First-principles data

When an In atom (with a share of the trapped electrons; neighbours O at 2.05, 2.19, 2.25 and 2.27 Å; nearest metal Zn at 2.93 Å; 1.76 Å from the defect) at an O vacancy (charge 0; the missing O was bonded to 2 In and 1 Zn; nearest metals Zn at 1.7 Å, In at 1.8 Å, In at 2.3 Å, Ga at 3.2 Å and Ga at 3.2 Å) in a-InGaZnO4 obtained at a quenching rate of 270 K ps⁻¹ is calculated with r2SCAN (remark: a learned potential made the glass), the gain ΔN_s in sphere-integrated s-state occupation, referenced to the same atom in the defect-free system is 0.10.